At the HSE06 level, oxygen vacancy (V_O) close to the interface between amorphous ZrO2 and amorphous Al2O3 (a-ZrO2 side, 2.0 Å from interface 1, site with 3 Zr nearest neighbors) (remark: one site in one model; the glass itself may hold the carrier; the defect moves or rebonds away from this site; not converged with the cell's size; a lower structure may be missing; this method missed its lab check) shows an E(+2/0) − E_V, with E_V of amorphous ZrO2 of 4.30 eV, a trap level (+2/0) below E_C of a-ZrO2 of 0.77 eV, an E(+2/0) − E_V, with E_V of amorphous Al2O3 of 4.34 eV and a trap level (+2/0) below E_C of a-Al2O3 of 1.10 eV.